Calculated properties

1. HfSn₂, (0001) thin film, ~13 Å thick, outermost Sn replaced by Ga: PBEsol density of states within about 0.2 eV of the Fermi level 0.514 states/eV per atom